Relaxed structures from a DFT study of MoBr4 adsorbed on Si-terminated Mo3Si(110) precovered with 8.9 Si per nm²

They can include metastable forms and reference structures, such as a clean host or a free molecule. Learned potentials proposed many of the starting structures, and made any amorphous part.

A slab (Br4Mo49Si36), relaxed in rev-vdW-DF2 with the first 32 atoms held:
89
Lattice="11.9807 0 0 -3.9936 11.2955 0 0 0 25" pbc="T T F"
Si 5.99 0 6
Si 9.984 1.412 6
Si 1.997 2.824 6
Si 5.99 4.236 6
Si -1.997 5.648 6
Si 1.997 7.06 6
Si 5.99 8.472 6
Si -1.997 9.884 6
Mo 0.499 0.706 6.865
Mo 3.494 0.706 6.865
Mo -0.499 3.53 6.865
Mo 8.486 3.53 6.865
Mo 4.493 6.354 6.865
Mo 7.488 6.354 6.865
Mo 0.499 9.178 6.865
Mo 3.494 9.178 6.865
Mo 7.987 0.706 7.729
Mo 5.99 2.118 7.729
Mo 3.994 3.53 7.729
Mo 1.997 4.942 7.729
Mo 0 6.354 7.729
Mo -1.997 7.766 7.729
Mo 7.987 9.178 7.729
Mo 5.99 10.589 7.729
Mo 1.498 2.118 8.594
Mo 10.483 2.118 8.594
Mo 6.489 4.942 8.594
Mo 9.485 4.942 8.594
Mo 2.496 7.766 8.594
Mo 5.491 7.766 8.594
Mo -1.498 10.589 8.594
Mo 1.498 10.589 8.594
Si 3.992 1.404 9.444
Si 8.001 2.812 9.444
Si -0.013 4.248 9.445
Si 3.995 5.656 9.444
Si 7.986 7.074 9.437
Si -0.008 8.478 9.448
Si 4.002 9.877 9.449
Si 7.986 11.282 9.439
Mo 6.529 0.741 10.314
Mo 9.474 0.652 10.33
Mo 5.473 3.479 10.282
Mo 2.515 3.581 10.283
Mo 1.459 6.318 10.314
Mo -1.487 6.408 10.326
Mo -2.529 9.147 10.341
Mo 6.521 9.21 10.344
Mo 2.003 0.725 11.122
Mo 0.011 2.126 11.092
Mo 7.976 4.933 11.09
Mo 5.982 6.335 11.119
Mo 9.984 3.53 11.165
Mo 3.99 7.754 11.16
Mo 1.996 9.178 11.161
Mo 0.002 10.601 11.159
Mo 4.483 2.05 12.056
Mo 7.641 2.168 12.116
Mo 0.348 4.889 12.117
Mo 3.505 5.012 12.059
Mo 8.412 7.616 12.146
Mo -0.441 7.93 12.125
Mo 4.436 10.418 12.13
Mo 7.56 10.74 12.162
Si 2.084 2.946 12.737
Si 5.906 4.115 12.735
Si 6.1 0.133 12.789
Si 9.998 1.385 12.779
Si 9.971 5.677 12.775
Si 1.887 6.926 12.789
Si 6.136 8.522 12.864
Si -2.138 9.821 12.86
Si 3.342 0.469 13.622
Si 4.655 6.592 13.626
Si 0.878 0.981 13.68
Si -0.406 3.063 13.661
Si 8.395 3.993 13.659
Si 7.121 6.078 13.675
Si 3.216 8.797 13.661
Si 0.763 9.561 13.659
Si -1.887 7.756 14.196
Si 5.888 10.589 14.192
Si 8.054 0.892 14.317
Si -0.068 6.165 14.321
Mo 8.025 9.171 14.741
Br 0.521 0.177 16.036
Br 7.495 6.893 16.036
Br -1.646 8.714 16.402
Br 5.653 9.673 16.383

A slab (Br4Mo49Si36), relaxed in rev-vdW-DF2 with the first 32 atoms held:
89
Lattice="11.9807 0 0 -3.9936 11.2955 0 0 0 25" pbc="T T F"
Si 5.99 0 6
Si 9.984 1.412 6
Si 1.997 2.824 6
Si 5.99 4.236 6
Si -1.997 5.648 6
Si 1.997 7.06 6
Si 5.99 8.472 6
Si -1.997 9.884 6
Mo 0.499 0.706 6.865
Mo 3.494 0.706 6.865
Mo -0.499 3.53 6.865
Mo 8.486 3.53 6.865
Mo 4.493 6.354 6.865
Mo 7.488 6.354 6.865
Mo 0.499 9.178 6.865
Mo 3.494 9.178 6.865
Mo 7.987 0.706 7.729
Mo 5.99 2.118 7.729
Mo 3.994 3.53 7.729
Mo 1.997 4.942 7.729
Mo 0 6.354 7.729
Mo -1.997 7.766 7.729
Mo 7.987 9.178 7.729
Mo 5.99 10.589 7.729
Mo 1.498 2.118 8.594
Mo 10.483 2.118 8.594
Mo 6.489 4.942 8.594
Mo 9.485 4.942 8.594
Mo 2.496 7.766 8.594
Mo 5.491 7.766 8.594
Mo -1.498 10.589 8.594
Mo 1.498 10.589 8.594
Si 0.011 0 9.45
Si 0.011 4.236 9.438
Si 3.986 5.639 9.435
Si 7.985 7.052 9.444
Si 0.006 8.475 9.44
Si 3.982 9.882 9.421
Si 4.002 1.418 9.466
Si 7.982 2.84 9.452
Mo 9.451 0.659 10.286
Mo 6.504 0.763 10.314
Mo 5.464 3.47 10.347
Mo 2.546 3.578 10.321
Mo 1.467 6.303 10.311
Mo -1.477 6.395 10.322
Mo -2.526 9.136 10.31
Mo 6.533 9.206 10.316
Mo 2.023 0.726 11.146
Mo 0.014 2.11 11.142
Mo 10.009 3.534 11.115
Mo 5.959 6.327 11.072
Mo 4.002 7.767 11.104
Mo 7.998 4.947 11.173
Mo 1.998 9.177 11.172
Mo -0.005 10.597 11.157
Mo 7.638 2.212 12.099
Mo 0.387 4.866 12.117
Mo 3.565 5.047 12.112
Mo 8.436 7.63 12.112
Mo -0.452 7.892 12.087
Mo 4.406 10.482 12.053
Mo 7.551 10.685 12.113
Mo 4.472 2.037 12.292
Si 9.959 1.295 12.722
Si 6.091 0.142 12.776
Si 2.077 2.981 12.754
Si 5.994 4.156 12.784
Si -1.978 5.695 12.805
Si 1.894 6.942 12.751
Si 6.047 8.586 12.763
Si -2.131 9.747 12.785
Si 3.169 0.321 13.646
Si 6.933 6.374 13.559
Si 4.392 6.925 13.638
Si 0.748 1.049 13.66
Si -0.653 3.162 13.668
Si 8.879 3.667 13.679
Si 3.126 8.979 13.66
Si 0.678 9.545 13.659
Si 8.004 0.726 14.303
Si -0.048 6.288 14.3
Si -2.063 7.745 14.336
Si 6.04 10.598 14.298
Br 4.709 2.535 15.038
Mo 5.326 5.13 15.032
Br 7.687 4.328 15.906
Br 3.006 5.356 15.982
Br 5.997 7.213 16.413

A slab (Br4Mo49Si36), relaxed in rev-vdW-DF2 with the first 32 atoms held:
89
Lattice="11.9807 0 0 -3.9936 11.2955 0 0 0 25" pbc="T T F"
Si 5.99 0 6
Si 9.984 1.412 6
Si 1.997 2.824 6
Si 5.99 4.236 6
Si -1.997 5.648 6
Si 1.997 7.06 6
Si 5.99 8.472 6
Si -1.997 9.884 6
Mo 0.499 0.706 6.865
Mo 3.494 0.706 6.865
Mo -0.499 3.53 6.865
Mo 8.486 3.53 6.865
Mo 4.493 6.354 6.865
Mo 7.488 6.354 6.865
Mo 0.499 9.178 6.865
Mo 3.494 9.178 6.865
Mo 7.987 0.706 7.729
Mo 5.99 2.118 7.729
Mo 3.994 3.53 7.729
Mo 1.997 4.942 7.729
Mo 0 6.354 7.729
Mo -1.997 7.766 7.729
Mo 7.987 9.178 7.729
Mo 5.99 10.589 7.729
Mo 1.498 2.118 8.594
Mo 10.483 2.118 8.594
Mo 6.489 4.942 8.594
Mo 9.485 4.942 8.594
Mo 2.496 7.766 8.594
Mo 5.491 7.766 8.594
Mo -1.498 10.589 8.594
Mo 1.498 10.589 8.594
Si 7.986 2.814 9.443
Si 0.002 4.229 9.441
Si 4.011 5.65 9.432
Si 7.977 7.066 9.44
Si -0.008 8.491 9.425
Si 3.98 9.897 9.433
Si 4.003 1.399 9.464
Si -3.987 11.29 9.464
Mo 9.433 0.663 10.297
Mo 5.469 3.434 10.326
Mo 2.551 3.564 10.287
Mo 1.471 6.317 10.289
Mo -1.479 6.402 10.291
Mo -2.541 9.12 10.332
Mo 6.518 9.218 10.338
Mo 6.519 0.787 10.357
Mo 0.008 2.125 11.15
Mo 7.975 4.927 11.071
Mo 5.973 6.373 11.125
Mo 3.989 7.805 11.112
Mo 1.977 9.176 11.14
Mo 2.011 0.738 11.151
Mo 9.974 3.543 11.152
Mo -0.019 10.607 11.167
Mo 3.546 5.099 12.027
Mo 0.447 4.867 12.079
Mo -0.442 7.879 12.073
Mo 4.395 10.486 12.136
Mo 7.56 10.673 12.145
Mo 8.382 7.587 12.163
Mo 7.624 2.267 12.336
Mo 4.477 2.066 12.367
Si 6.048 0.102 12.725
Si 10.018 1.327 12.696
Si 2.128 3.016 12.737
Si 5.845 4.279 12.674
Si -1.88 5.724 12.732
Si 1.913 6.949 12.75
Si 6.015 8.531 12.827
Si -2.128 9.723 12.785
Si 7.631 5.744 13.632
Si 3.266 0.23 13.672
Si 0.887 0.962 13.654
Si -0.35 3.087 13.677
Si 4.425 6.739 13.685
Si 3.203 8.877 13.666
Si 0.748 9.479 13.652
Si 9.282 3.683 13.775
Si 8.124 0.644 14.324
Si 0.031 6.305 14.303
Si -1.992 7.789 14.344
Si 6.174 10.688 14.319
Mo 7.031 3.548 14.696
Br 4.695 2.374 15.157
Br 5.771 5.796 15.794
Br 3.116 11.192 16.23
Br 8.086 3.475 16.977

A slab (Br4Mo49Si36), relaxed in rev-vdW-DF2 with the first 32 atoms held:
89
Lattice="11.9807 0 0 -3.9936 11.2955 0 0 0 25" pbc="T T F"
Si 5.99 0 6
Si 9.984 1.412 6
Si 1.997 2.824 6
Si 5.99 4.236 6
Si -1.997 5.648 6
Si 1.997 7.06 6
Si 5.99 8.472 6
Si -1.997 9.884 6
Mo 0.499 0.706 6.865
Mo 3.494 0.706 6.865
Mo -0.499 3.53 6.865
Mo 8.486 3.53 6.865
Mo 4.493 6.354 6.865
Mo 7.488 6.354 6.865
Mo 0.499 9.178 6.865
Mo 3.494 9.178 6.865
Mo 7.987 0.706 7.729
Mo 5.99 2.118 7.729
Mo 3.994 3.53 7.729
Mo 1.997 4.942 7.729
Mo 0 6.354 7.729
Mo -1.997 7.766 7.729
Mo 7.987 9.178 7.729
Mo 5.99 10.589 7.729
Mo 1.498 2.118 8.594
Mo 10.483 2.118 8.594
Mo 6.489 4.942 8.594
Mo 9.485 4.942 8.594
Mo 2.496 7.766 8.594
Mo 5.491 7.766 8.594
Mo -1.498 10.589 8.594
Mo 1.498 10.589 8.594
Si 4.012 1.409 9.433
Si -0.008 4.241 9.448
Si 0.002 8.486 9.437
Si 3.994 9.878 9.444
Si -3.993 11.291 9.433
Si 7.991 2.816 9.453
Si 3.992 5.659 9.45
Si 7.973 7.059 9.453
Mo 6.522 0.74 10.349
Mo 9.453 0.657 10.314
Mo 5.477 3.474 10.304
Mo 2.522 3.595 10.286
Mo 1.44 6.324 10.323
Mo -1.499 6.393 10.309
Mo -2.539 9.122 10.303
Mo 6.535 9.205 10.33
Mo 2.019 0.757 11.074
Mo 0.02 2.137 11.129
Mo 7.974 4.941 11.146
Mo 0.004 10.617 11.128
Mo 9.977 3.527 11.151
Mo 5.979 6.338 11.153
Mo 3.998 7.754 11.159
Mo 2.016 9.198 11.158
Mo 4.461 2.055 12.078
Mo 3.518 5.014 12.074
Mo -0.448 7.897 12.072
Mo 4.413 10.453 12.114
Mo 7.558 10.751 12.093
Mo 7.636 2.146 12.183
Mo 0.342 4.898 12.151
Mo 8.454 7.665 12.253
Si 10.062 1.409 12.738
Si 2.083 2.962 12.726
Si -2.073 9.864 12.659
Si 5.894 4.096 12.762
Si 9.969 5.652 12.767
Si 1.918 6.916 12.794
Si 6.105 8.602 12.812
Si 5.979 0.119 12.902
Si 3.285 0.447 13.629
Si 0.919 0.907 13.647
Si 0.896 9.276 13.553
Si -0.359 3.05 13.729
Si 8.388 3.991 13.71
Si 7.07 6.117 13.669
Si 4.646 6.609 13.669
Si 3.352 8.767 13.656
Si 8.242 0.676 14.133
Si -1.917 7.767 14.213
Si -0.068 6.269 14.321
Si 6.227 10.643 14.315
Mo 0.89 10.871 15.409
Br -1.526 9.512 15.903
Br 7.05 0.814 16.155
Br 3.7 1.361 16.735
Br 1.668 9.017 16.899

A slab (Br4Mo49Si36, net moment 1.4 μB), relaxed in rev-vdW-DF2 with the first 32 atoms held:
89
Lattice="11.9807 0 0 -3.9936 11.2955 0 0 0 25" pbc="T T F"
Si 5.99 0 6
Si 9.984 1.412 6
Si 1.997 2.824 6
Si 5.99 4.236 6
Si -1.997 5.648 6
Si 1.997 7.06 6
Si 5.99 8.472 6
Si -1.997 9.884 6
Mo 0.499 0.706 6.865
Mo 3.494 0.706 6.865
Mo -0.499 3.53 6.865
Mo 8.486 3.53 6.865
Mo 4.493 6.354 6.865
Mo 7.488 6.354 6.865
Mo 0.499 9.178 6.865
Mo 3.494 9.178 6.865
Mo 7.987 0.706 7.729
Mo 5.99 2.118 7.729
Mo 3.994 3.53 7.729
Mo 1.997 4.942 7.729
Mo 0 6.354 7.729
Mo -1.997 7.766 7.729
Mo 7.987 9.178 7.729
Mo 5.99 10.589 7.729
Mo 1.498 2.118 8.594
Mo 10.483 2.118 8.594
Mo 6.489 4.942 8.594
Mo 9.485 4.942 8.594
Mo 2.496 7.766 8.594
Mo 5.491 7.766 8.594
Mo -1.498 10.589 8.594
Mo 1.498 10.589 8.594
Si 3.997 1.401 9.442
Si 7.999 2.826 9.447
Si -0.012 4.233 9.447
Si 3.99 5.659 9.441
Si 0.003 8.475 9.438
Si 3.991 9.88 9.437
Si 7.98 7.061 9.45
Si -3.986 11.294 9.451
Mo 9.46 0.666 10.313
Mo 6.546 0.758 10.307
Mo 5.478 3.468 10.292
Mo 2.51 3.591 10.292
Mo 1.442 6.302 10.307
Mo -1.473 6.393 10.313
Mo -2.532 9.132 10.325
Mo 6.525 9.224 10.325
Mo 2.02 0.73 11.137
Mo 0.022 2.134 11.149
Mo 7.965 4.926 11.149
Mo 5.967 6.33 11.136
Mo 4.003 7.763 11.14
Mo 1.997 9.178 11.148
Mo -0.009 10.593 11.142
Mo 9.984 3.53 11.154
Mo 4.463 2.05 12.067
Mo 3.525 5.01 12.066
Mo 8.418 7.632 12.134
Mo -0.423 7.903 12.101
Mo 4.417 10.451 12.101
Mo 7.556 10.723 12.135
Mo 7.658 2.151 12.205
Mo 0.329 4.908 12.206
Si 6.04 0.107 12.685
Si 2.092 2.968 12.744
Si 5.895 4.093 12.744
Si 1.948 6.952 12.685
Si 10.051 1.386 12.753
Si 9.917 5.675 12.753
Si 6.084 8.569 12.796
Si -2.091 9.786 12.795
Si 3.328 0.443 13.642
Si 0.912 0.935 13.641
Si 7.075 6.125 13.64
Si 4.658 6.619 13.642
Si -0.384 3.056 13.736
Si 8.372 4.004 13.735
Si 3.287 8.825 13.653
Si 0.703 9.532 13.655
Si 8.168 0.66 14.164
Si -0.181 6.399 14.167
Si -2.156 7.728 14.322
Si 6.15 10.628 14.322
Mo 2 9.185 15.808
Br 6.823 0.356 16.13
Br 1.178 6.715 16.125
Br 4.145 8.456 16.845
Br -0.148 9.909 16.842
